DFT results

## FeRh3Al2 (P4/mmm), (101) surface, 5.6 Å film
MACE-MPA-0 (machine-learned potential) results
surface energy: 2.3 J/m²

## monoclinic Ag2 Ga1 Mg2 Y2 (Cm)
r²SCAN results
transverse speed of sound in a polycrystal: 2.242 km/s
elastic Debye temperature: 266.9 K